DFT (r2SCAN) gives a free-standing 1.16 nm thick (0001) film of Al3Ir [P63/mmc] (9 atomic layers, both faces Al-terminated and cut 1.32 Å above the next Al/Ir layer, 300 K, current along [1-100]) (remark: not checked against measurements; magnetic here, unlike the bulk, perhaps spuriously) a ballistic conductance per width (Fermi level shifted by -0.2 eV) of 6.99 G₀/nm, a ballistic conductance per width (Fermi level shifted by -0.1 eV) of 6.49 G₀/nm, a ballistic conductance per width (Fermi level shifted by +0.1 eV) of 5.53 G₀/nm and a ballistic conductance per width (Fermi level shifted by +0.2 eV) of 5.17 G₀/nm. PBEsol on rescaled r2SCAN geometries gives a suspended (001)-oriented film, 1.14 nm in thickness, of tetragonal PTa [I4$_{1}$md] (8 atomic layers thick, inequivalent surfaces, Ta-terminated top covered by an ordered oxygen overlayer at 9 atoms nm⁻², T = 300 K, current ∥ the less conductive in-plane ⟨100⟩ axis) (remark: not checked against measurements) a ballistic conductance per width (Fermi level shifted by -0.2 eV) of 6.26 G₀/nm, a ballistic conductance per width (Fermi level shifted by -0.1 eV) of 5.41 G₀/nm, a ballistic conductance per width (Fermi level shifted by +0.1 eV) of 3.81 G₀/nm and a ballistic conductance per width (Fermi level shifted by +0.2 eV) of 3.51 G₀/nm. DFT (r2SCAN) predicts that a free-standing 2.4 nm thick (0001) film of TaSi2 [P6222] (11 atomic layers, 300 K, current along [11-20]) (remark: not checked against measurements) has a ballistic conductance per width (Fermi level shifted by -0.2 eV) of 13.4 G₀/nm, a ballistic conductance per width (Fermi level shifted by -0.1 eV) of 13.8 G₀/nm, a ballistic conductance per width (Fermi level shifted by +0.1 eV) of 12.0 G₀/nm and a ballistic conductance per width (Fermi level shifted by +0.2 eV) of 11.9 G₀/nm. PBEsol on rescaled r2SCAN geometries predicts that a free-standing 0.5 nm thick (0001) film of Cu2Al3 [P-3m1] (5 atomic layers, both faces Al-terminated and cut 0.95 Å above the next Cu layer, 300 K, current along [11-20]) (remark: not checked against measurements) has a ballistic conductance per width of 7.25 G₀/nm, a ballistic conductance per cross-sectional area of 1.13 ×10¹⁵ S/m², a ratio to the bulk's ballistic conductance per area of 1.94 and a ratio to the bulk's conductivity (at the same constant relaxation time) of 1.96. DFT (r2SCAN) gives a suspended (110)-oriented film, 1.14 nm in thickness, of cubic Cu [Fm-3m] (slab of 9 atomic layers, ordered F adlayer (5.5 atoms/nm²) on the top surface, 300 K, transport along [001]) (remark: not checked against measurements) a ballistic conductance per width (Fermi level shifted by -0.2 eV) of 10.4 G₀/nm, a ballistic conductance per width (Fermi level shifted by -0.1 eV) of 11.0 G₀/nm, a ballistic conductance per width (Fermi level shifted by +0.1 eV) of 11.3 G₀/nm and a ballistic conductance per width (Fermi level shifted by +0.2 eV) of 11.4 G₀/nm. PBEsol on rescaled r2SCAN geometries gives a suspended (110)-oriented film, 3.99 nm in thickness, of cubic Nb [Im-3m] (17-monolayer film, J ∥ [1-1-1], 300 K) (remark: not checked against measurements; a lower magnetic state may have been missed) a ballistic conductance per width of 78.3 G₀/nm, a ballistic conductance per cross-sectional area of 1.54 ×10¹⁵ S/m², a ratio to the bulk's ballistic conductance per area of 0.801 and a ratio to the bulk's conductivity (at the same constant relaxation time) of 0.684. DFT (r2SCAN) predicts that a free-standing 0.98 nm thick (0001) film of Ta2N [P-3m1] (6 atomic layers, both faces Ta-terminated and cut 1.26 Å above the next N layer, 300 K, current along [1-100]) (remark: not checked against measurements) has a ballistic conductance per width of 7.10 G₀/nm, a ballistic conductance per cross-sectional area of 0.562 ×10¹⁵ S/m², a ratio to the bulk's ballistic conductance per area of 0.796 and a ratio to the bulk's conductivity (at the same constant relaxation time) of 0.656. PBEsol + non-self-consistent spin-orbit coupling on rescaled r2SCAN geometries predicts that a suspended (001)-oriented film, 2.95 nm in thickness, of tetragonal AsNb [I4$_{1}$md] (20 atomic layers thick, inequivalent surfaces, Nb-terminated top covered by an ordered oxygen overlayer at 8.3 atoms nm⁻², T = 300 K, current ∥ the less conductive in-plane ⟨100⟩ axis) (remark: not checked against measurements) has a ballistic conductance per width of 6.54 G₀/nm, a ballistic conductance per cross-sectional area of 0.173 ×10¹⁵ S/m², a ratio to the bulk's ballistic conductance per area of 3.74 and a ratio to the bulk's conductivity (at the same constant relaxation time) of 3.47.